DFT results

| Formula | Case | Method | Remark | Shortest W–C bond length, q = +2 [Å] |
|---|---|---|---|---|
| zinc-blende carborundum | W interstitial | r2SCAN | this charge state isn't settled | 1.84 |